First-principles data

| compound | system | functional | remark | average static dielectric constant | static ε_r perpendicular to the film surface | static dielectric constant along a | b-axis static dielectric constant | static relative permittivity along the c axis |
|---|---|---|---|---|---|---|---|---|
| rutile TiO2 with 1 Sn for Ti in 8 formula units | (110) film at +2% biaxial strain, space group Cm, the ideal rutile cell's axes a ≤ b, single domain at 0 K and fixed strain | r2SCAN+rVV10 with PBEsol's Born charges and ε∞ | this method missed its lab check; the cell is polar, so this may be a frozen ferroelectric's response; undoped rutile TiO2 comes out much too soft | 239 | 93.5 | 169 | 169 | 379 |